First-principles data

* Mo3Si [Pm-3n], interstitial Mo, in an open site, not as a dumbbell, lowest such form found: r2SCAN + dilute-defect thermodynamics (remark: not checked against measurements) effective (Arrhenius) formation energy at 300 °C (stoichiometric crystal) 7.89 eV, effective (Arrhenius) formation energy at 300 °C (0.2 at.% excess Mo) 7.41 eV, effective (Arrhenius) formation energy at 300 °C (0.2 at.% excess Si) 8.37 eV